First-principles data

Q: What does EAM (force field) give for Ag4Cu5Al3 [P3m1] (remark: without LO-TO splitting)?
A: The highest zone-center phonon frequency is 251 cm-1.

Task: estimate the r²SCAN result for Ge2Mg2STe3 [P4/mmm, tetragonal].
Answer: formation energy -0.5 eV/atom

Q: What does GGA-PBEsol give for Na2ZnBr4 [Cmmm, orthorhombic] ((001) biaxial strain, ε = +2%)?
A: The mean electron effective mass is 0.37 m_e.

Task: estimate the PET-OMAD-S (machine-learned potential) result for Cu6Ga2BiSb [P-6m2, hexagonal].
Answer: elastic constant C11 108.4 GPa, elastic constant C12 118.0 GPa, elastic constant C13 57.02 GPa, elastic constant C33 142.8 GPa and elastic constant C44 2.33 GPa

Task: estimate the MACE-MPA-0 (machine-learned potential) result for InLaS2 [R-3m, rhombohedral].
Answer: elastic constant C11 61.16 GPa, elastic constant C12 18.27 GPa, elastic constant C13 34.18 GPa, elastic constant C33 156.4 GPa and elastic constant C44 -5.68 GPa

Task: estimate the GGA-PBEsol result for Ru2CuAl6 [C2/c, monoclinic].
Answer: density of states within about 0.4 eV of the Fermi level 0.475 states/eV per atom, shear modulus (Hill average) 32.22 GPa, Young's modulus (Hill average) 88.45 GPa, highest zone-centre vibration of the computed cell 337.4 cm⁻¹, energy relative to the Immm order -0.593 meV/atom and Poisson's ratio (Hill average) 0.372

Q: What does r²SCAN give for In5GaAs2Sb4 [Pm, monoclinic]?
A: The volume is 26 Å³/atom.

Task: estimate the SevenNet-0 (machine-learned potential) result for Mg2GePbP4 [I-4, tetragonal].
Answer: formation energy -0.2 eV/atom